First-principles data

formula  system  functional  remark  Al 2p3/2 CLS relative to the substrate component [eV]
amorphous Al2O3 with 7.2 OH per nm²  Al atom (bonded to O and 2 C, and to O of the surface) of intact adsorbed AlMe2(OiPr), coverage 0.90 per nm²  HSE06 ΔSCF on r2SCAN+rVV10 geometries  its lab check passed, but had no case like this; one small patch, and a learned potential made the glass; the surface is metastable, as it has a lower form; a bond of the surface opens  -0.58